DFT (r2SCAN) run on Rh4SmB4 [P4_2/nmc] finished: lowest plasmon = 13.01 eV, width of hyperbolic range = 0.00 eV